First-principles data

antiparallel bilayer of CdI2-type ZnCl2 on PtS2 with AbC AcB stacking, stacking listed bottom to top, anions in uppercase, layers strained to a common in-plane lattice constant | HSE06 on r2SCAN+rVV10 geometries (remark: not checked against measurements) | calculated bandgap energy: 2.7 eV
alpha-Al2O3 [R-3c], Ga on Al's site next to a vacancy of O, net spin 1 μB at charge +1 and 0 μB at charge 0 | DFT-HSE06 (remark: one charge is never the lowest (negative U)) | trap level E_t − E_v (1+/0): 3.21 eV | trap depth E_c − E_t (1+/0): 4.90 eV
CuCl(110), reaction Cu* + Cl* + en(g) → Cu vacancy + CuCl(en)(g) (en = ethylenediamine) at a top Cu atom (originally bonded to 3 Cl), 1.60 nm² cell | RPBE//r2SCAN+rVV10 (remark: not checked against measurements; the whole slab distorted, so it may not be the real surface) | overall reaction energy per atom removed: 0.01 eV
α-cristobalite SiO2(101) slab bearing 4.9 single silanols (≡Si-OH) per square nanometer of surface, band of the Si-O stretch of OH bonded to Hf and Si (one mode per cell) at the reacting site before the step O-HfCl3* + H2S → O-HfCl2(SH)* + HCl (earlier: HfCl4 binds at O-H and loses Cl as HCl), slab model with a cell area of 1.6 nm² | DFT-PBEsol (remark: such values missed their lab check in r2SCAN+rVV10; less sure, as it couples to atoms that were held) | harmonic frequency: 809 cm⁻¹